compound; case; method; remark; stable charge with the Fermi level at the VBM of Si0.75Ge0.25 [e]; stable charge with the Fermi level at the CBM of Si0.75Ge0.25 [e]
interstitial H near the interface of SiO2 on Si0.75Ge0.25(110) strained to Si; 8.5 Å into the Si0.75Ge0.25 from interface 2, bonded to 2 Si at charge +1, bonded to 1 Si at charge -1; DFT-HSE06; "one site in one model; shallow levels aren't counted"; 1; -1